- columbite cadmium metatantalate: HSE06 calculated direct band gap 4.27 eV, calculated band-gap energy (incl. SOC) 4.25 eV, mass density 8.61 g/cm^3, energy above the convex hull of competing phases 20 meV/atom
- wurtzite-derived zinc titanium nitride: r2SCAN formation energy from the elements -1.1 eV per atom
- AgDyTe2 (space group P-42_1m): r2SCAN formation energy from the elements -1.1 eV per atom
- (0 1 0) Ga4Cu4Hf3 surface (space group Immm): r2SCAN work function φ 4.5 eV